DFT results

amorphous InGaZnO4, O atom (bonded to 2 In, 1 Ga and 1 Zn; 3.26 Å from the defect) at an O vacancy (charge +2; the missing O was bonded to 1 In, 1 Ga and 1 Zn; nearest metals Zn at 2.3 Å, In at 2.6 Å, Ga at 2.7 Å, Zn at 3.2 Å and In at 3.4 Å) by HSE06 on r2SCAN geometries (remark: such values missed their lab check; a learned potential made the glass) => quadrupole coupling C_Q of ¹⁷O -1.43 MHz